Computed values

We ran the study of a defect (r2SCAN, against HSE06's band edges) on substitutional Cu on the Pb site in orthorhombic Pb3ZrTi2O9 (No. 25) and found that its defect's formation energy in mid-gap, under the growth that favours it is 0.97 eV.
We ran the study of a defect (r2SCAN, against HSE06's band edges) on substitutional Sc on the Ta site in monoclinic LaTaO4 and found that its defect's formation energy in mid-gap, under the growth that favours it is 0.23 eV.